Computed values

adsorbed CHC(CF3)O on Rh(211) | rev-vdW-DF2 | shortest C–Rh bond length between adsorbate and surface 2.01 Å | shortest O–Rh bond length between adsorbate and surface 2.00 Å | intramolecular C–H bond length of the adsorbed species 1.10 Å | longest C–C bond in the adsorbed species 1.54 Å | intramolecular C–O bond length of the adsorbed species 1.32 Å | length of the longest C-F bond within the adsorbed species 1.36 Å